Computed values

CuS6Sr2W (No. 225) / DFT (PBE) / volume per atom: 21.7 Å^3/atom
ordered In0.25Ga0.5Al0.25As (No. 8), uniaxial ε_[001] = +1.5%, ε_⊥ = 0 / DFT (PBE) / electron effective mass m*: 0.04 m_0